| crystal | case | functional | remark | D_0 [eV] |
|---|---|---|---|---|
| TaF4(C2H4) + F channel of gas-phase TaF5(C2H4) dissociation | - | B2GP-PLYP-D3(BJ)//ωB97X-D3(BJ) | not checked against measurements | 5.72 |
| gas-phase dissociation BMe2(NHMe) → BMe2 + NHMe | - | r²SCAN-D4//ωB97X-D3(BJ) | not checked against measurements | 5.21 |
| gas-phase dissociation Hf(tBu)(OMe)3 → Hf(OMe)3 + tBu | - | r²SCAN-D4//ωB97X-D3(BJ) | not checked against measurements | 2.61 |
| CFBrCF + F channel of gas-phase C2F3Br dissociation | parent molecule: bromotrifluoroethylene | ωB97M-V//ωB97X-D3(BJ) | not checked against measurements | 5.47 |
| the gas-phase dissociation CH2FCF3 → CH2FCF2 + F | parent molecule: 1,1,1,2-tetrafluoroethane | ωB97M-V//ωB97X-D3(BJ) | not checked against measurements | 5.39 |
| the gas-phase dissociation CHFI2 → CHFI + I | - | ωB97M-V//ωB97X-D3(BJ) | not checked against measurements | 2.03 |
| MoOCl + OH dissociation channel of the isolated MoOCl(OH) molecule | - | B2GP-PLYP-D3(BJ)//ωB97X-D3(BJ) | not checked against measurements | 4.59 |
| CFCl2 + I channel of gas-phase CFCl2I dissociation | - | r²SCAN-D4//ωB97X-D3(BJ) | not checked against measurements | 1.70 |
| Ni(CO)(g) dissociating to Ni(g) and CO(g) | - | CCSD(T)//ωB97X-D3(BJ) | not checked against measurements; some of this molecule's thresholds have a large triples correction | 2.01 |
| gas-phase dissociation Ru(acac)(CO)2 → Ru(acac)(CO) + CO | acac: acetylacetonato | r²SCAN-D4//ωB97X-D3(BJ) | not checked against measurements | 2.61 |
| gas-phase dissociation PCl2(OiPr) → PCl(OiPr) + Cl | - | PBE0-D3(BJ)//ωB97X-D3(BJ) | not checked against measurements | 3.54 |
| GeHI + H channel of gas-phase GeH2I dissociation | - | PBE0-D3(BJ)//ωB97X-D3(BJ) | not checked against measurements | 1.94 |
| NbOCl + O channel of gas-phase NbO2Cl dissociation | - | r²SCAN-D4//ωB97X-D3(BJ) | not checked against measurements | 6.83 |
| the gas-phase dissociation SiH3CH2SiH2Me → SiH3CHSiH2CH3 + H | parent molecule: 1,3-disilabutane | ωB97M-V//ωB97X-D3(BJ) | not checked against measurements | 4.20 |
| gas-phase dissociation iPrNH2 → CH3CH(CH2)NH2 + H | parent molecule: isopropylamine | r²SCAN-D4//ωB97X-D3(BJ) | not checked against measurements | 4.11 |
| dissociation of gaseous (CuCl)2 into its monomers | - | ωB97M-V//ωB97X-D3(BJ) | not checked against measurements | 2.18 |